GaZnAu4Sc2 (P4/mmm, no. 123) by PBEsol → atomic volume 17.1 Å³ per atom